DFT results

crystal  system  functional  remark  result
H3O⁺-promoted hydrolysis in water of the Sn-O bond in SnF3-OSi(OH)3, a cluster model of tin silicate  3 further explicit waters, etchant at 1 mol/L, hydrolysis  ωB97M-V/C-PCM//B3LYP-D4  this method missed its lab check; includes the metal's uptake of water; the metal may hold too few waters; forms with a further bridge, which can be much lower, were left out  Gibbs energy of the reactant complex relative to the separated reactants (25 °C) -83.4 kJ/mol; Gibbs energy of the transition state relative to the separated reactants (Sn-O breaks, 25 °C) -41.8 kJ/mol; Gibbs energy of the product complex relative to the separated reactants (25 °C) -72.9 kJ/mol
Si–O bond cleavage in Si(OH)3-OH by H3PO4 with H3O⁺ in aqueous solution  3 further explicit waters, etchant at 1 mol/L, its parts already together, associative path  ωB97M-V/C-PCM//B3LYP-D4  this method missed its lab check  Gibbs energy of the reactant complex relative to the separated reactants (25 °C) 27.6 kJ/mol; Gibbs energy of the first transition state relative to the separated reactants (Si-O forms, 25 °C) 43.5 kJ/mol; Gibbs energy of the intermediate relative to the separated reactants (adduct, 25 °C) 29.1 kJ/mol; Gibbs energy of the second transition state relative to the separated reactants (Si-O breaks, 25 °C) 60.2 kJ/mol; Gibbs energy of the product complex relative to the separated reactants (25 °C) 21.7 kJ/mol